First-principles data

| Compound | Space group | Case | Theory | Remark | Result |
|---|---|---|---|---|---|
| β-molybdenum diboride | - | molybdenum-site magnesium (Mg_{Mo}), site fraction 1/8 | PBEsol | - | electronic density of states near the Fermi level (within about 0.4 eV) 0.232 states/eV per atom |
| Fe2Co3Ni3 | P-1, No. 2 | iron-site platinum (Pt_{Fe}), site fraction 1/8 | r²SCAN | - | electronic density of states near the Fermi level (within about 0.4 eV) 0.884 states/eV per atom; spin polarization P close to the Fermi level -70.10 %; net spin magnetization integrated over the cell 49.59 μ_B; max. atomic spin moment ms 2.809 μ_B |
| Mn2Ge | P63/mmc | As substituting for Ge, 8.33% As | r²SCAN | - | electronic density of states near the Fermi level (within about 0.4 eV) 0.543 states/eV per atom; spin polarization P close to the Fermi level -19.89 %; net spin magnetization integrated over the cell 77.41 μ_B; max. atomic spin moment ms 3.494 μ_B |
| YMnRuC2 | I-4m2, No. 119 | neutral missing yttrium atom (v_{Y}), supercell of 25 atoms | HSE06 | - | electronic density of states near the Fermi level (within about 0.4 eV) 0.309 states/eV per atom; spin polarization P close to the Fermi level -14.90 %; net spin magnetization integrated over the cell 9.459 μ_B; max. atomic spin moment ms 2.530 μ_B |
| ordered Sn0.1875Ge0.0625Si0.75 | Cm, No. 8 | tin-site indium (In_{Sn}) (next to 3 Si and 1 Sn), site fraction 1/9 | r²SCAN | doubtful: the average over energy may be far from the value at the Fermi level itself, and can even change the other way | electronic density of states near the Fermi level (within about 0.4 eV) 0.068 states/eV per atom |
| ScCo4Al8 | I4/mmm | neutral Al vacancy (next to 5 Al, 4 Co and 1 Sc), 26-atom cell | PBEsol | doubtful: it relaxed to a cell whose proportions differ from the given one's by over 8% | electronic density of states near the Fermi level (within about 0.4 eV) 0.729 states/eV per atom |
| Zr4CuP | P4/mcc | S substituting for P, 1 in 4 | WC | - | electronic density of states near the Fermi level (within about 0.4 eV) 0.905 states/eV per atom |
| Y3Pt2Zn9 | C2/m | - | SOGGA11 | - | electronic density of states near the Fermi level (within about 0.4 eV) 0.464 states/eV per atom |
| Fe7Co5Pd2 | P4/mmm, No. 123 | - | HSE06 | - | electronic density of states near the Fermi level (within about 0.4 eV) 0.281 states/eV per atom; spin polarization P close to the Fermi level -21.06 %; max. atomic spin moment ms 3.490 μ_B |
| Sr2PbGe2 | Cmmm, No. 65 | neutral oxygen in an interstitial position (O_{i}), supercell of 30 atoms | HSE06 | - | electronic density of states near the Fermi level (within about 0.4 eV) 0.303 states/eV per atom |
| PtPd2Ni5Si4 | Pm | - | PBEsol | - | electronic density of states near the Fermi level (within about 0.4 eV) 0.286 states/eV per atom |
| Cu5AlP | P4/mmm | neutral Cu vacancy (12-fold site), 28-atom cell | HSE06 | - | electronic density of states near the Fermi level (within about 0.4 eV) 0.261 states/eV per atom |